DFT results

Compound  Symmetry  measured  Theory  Remark  Result
CClF3(12-32) surface  R3m  -  r2SCAN+rVV10  -  surface energy 0.09 J/m2
AsCoS  Pbca  -  r2SCAN  -  shear modulus 114 GPa; Young's modulus 271 GPa
RaLa2Al2O7  I4/mmm  -  HSE06  -  formation energy -3.21 eV/atom
Sc3InTe6  R3  -  r2SCAN  -  magnetic moment 0.00 μB/atom
AgIn2RbTe4  C2/c  -  r2SCAN  -  density 5.11 g/cm³; energy above competing phases -2 meV/atom; cohesive energy 2.83 eV/atom
AsHgMoPSe2  P3m1  -  r2SCAN+rVV10  -  formation energy -0.34 eV/atom
Bi2O6W  Pca2_1  -  HSE06  -  theoretical band gap 3.37 eV
rock-salt CaO  Fm-3m  linear thermal expansion coefficient = 13.1 10⁻⁶/K (ceramic, mean up to the upper temperature), Grüneisen parameter = 1.27  r2SCAN, quasi-harmonic to first order  -  mean linear thermal expansion at 300 K by r2SCAN 11.6 10⁻⁶/K; mean linear thermal expansion from 300 to 1000 K by r2SCAN 12.9 10⁻⁶/K; mean Grüneisen parameter at 300 K by r2SCAN 1.57; thermal pressure coefficient at 300 K by r2SCAN 3.94 MPa/K
Cu3Hg  P6_3/mmc  -  r2SCAN  -  density 11.81 g/cm³; cohesive energy 2.93 eV/atom; states at Fermi level 0.26 per eV per atom
As2Ge5Zn(001) surface  P-4m2  -  r2SCAN  -  surface energy 0.64 J/m2
ErNiO3 perovskite  P2_1/c  -  r2SCAN+U  -  shear modulus 92 GPa; Young's modulus 240 GPa
ZrTiIr2Sb2  P-4m2  -  HSE06  -  magnetic moment 0.00 μB/atom
Sc2Zr3Sn3B  P63/mcm  -  r2SCAN  the magnetic order is undecided  magnetic moment 0.00 μB/atom
Be2Ca2MgP2S2  P-3m1  -  HSE06+D3  -  volume 17.0 Å³/atom
Cu3O7PbTi2  P6_3/mcm  -  r2SCAN  -  formation energy -1.81 eV/atom
Al10Rh3Si4Sr2  I4/mmm  -  r2SCAN, with independent particles  -  film's extinction coefficient k at 365 nm 2.78; film's refractive index n at 365 nm 2.58